{"formula": "sigma-9 (114)[1-10] symmetric tilt grain boundary in bcc W containing Ni", "case": "preferred segregation site, areal solute density 1/0.85 nm⁻²", "xc": "r2SCAN", "distance from the Ni solute to the nearest W atom [angstrom]": 2.47, "Bader charge of solute Ni [e]": -0.69, "volume of the Voronoi polyhedron around the Ni solute [Å3]": 14.4}